| Crystal | Space group | Case | Method | Remark | Result |
|---|---|---|---|---|---|
| Mg2Fe3P | R-3m | In substituting for Mg, 6.25% In | PBEsol+DMFT | not the ground state | long-time d-shell moment in the paramagnet (maximum over sites) 1.275 Bohr magnetons; instantaneous d-shell moment (maximum over sites) 2.038 Bohr magnetons |
| D022 vanadium trialuminide | - | substitutional Bi on the Al site (site 1 of 2), 1-in-27 replacement | PET-MAD-S 1.6 (machine-learned potential) | - | substitutional energy 3.15 eV |
| Te2Y | P4/nmm | (100) surface plane, d_slab = 6.6 Å | HSE12s | - | electron work function 5.10 eV |
| Al4Nb2Y | I4/mmm | neutral antisite Al on the Nb sublattice, 28-atom cell, μi = μi(pure element) | GGA-PBEsol | - | formation energy E_f 0.46 eV |
| ZrTa2 | P63/mmc | (10-10) surface, 14.4 Å film | HSE | - | calculated E_gap 0.00 eV |
| IrSn | P-3m1 | substitutional Zr on the Sn site, 1-in-18 replacement | GGA-PBEsol | - | electronic DOS in a window of about ±0.4 eV centered on the Fermi energy 0.449 states/eV per atom |
| CrMo2CN2 | P-6m2 | (11-20) surface, 5.6 Å film | r²SCAN | - | electronic DOS in a window of about ±0.2 eV centered on the Fermi energy 0.532 states/eV per atom |
| Si2C | P2/m | - | Tersoff (force field) | doubtful: it relaxed to a cell whose proportions differ from the given one's by over 8% | mean atomic volume 12.8 Å^3/atom |
| CrIr2Zn | P4/mmm | neutral Ir vacancy, 32-atom cell, from the pure elements | HSE | doubtful: it includes the strain energy of another functional's geometry | formation energy E_f 2.43 eV |
| GaIn2N8Sc5 | Cm | neutral vacancy on the In sublattice (site 2 of 2), 32 atoms/cell | LDA | doubtful: the moment doesn't fit the electron count, so bands are partly filled on this k-mesh | M_tot per cell 1.628 Bohr magnetons; maximum local spin moment 0.260 Bohr magnetons |
| KAg2SbSe4 | I-42m | (100) surface, 7.0 Å film | HSE | doubtful: the cells may differ in a second way, such as a distortion that only some of them made, so their differences needn't come from the stated change | average nearest-neighbor distance 2.630 Å |
| CaGePt | Imm2 | - | r²SCAN | - | electronic DOS in a window of about ±0.4 eV centered on the Fermi energy 0.348 states/eV per atom |